With HSE06, we obtain for orthorhombic Li5PO (space group No. 62) a computed band gap of 2.61 eV.